## B- and P-doped silica glass with B:P:Si = 3:2:14 (simulated as Si28B6P4O75), reaction P=O + HF → P(F)-OH of one molecule with one P=O bond, at one 1.45 Å bond picked as typical, with the attacked P bonded to O at 1.45, O at 1.57, O at 1.57 and O at 1.58 Å, and the double bond's O to P at 1.45 Å, the 1st of 2 such, in the product
r2SCAN+rVV10 results
remark: the glass is a bond-switching model
distance from the attacked P to the double bond's O: 1.59 Å
P(attacked)–F(molecule) distance: 1.69 Å
interatomic distance between the reacting molecule's F and the migrating H: 2.02 Å
distance from the double bond's O to the transferred H: 0.97 Å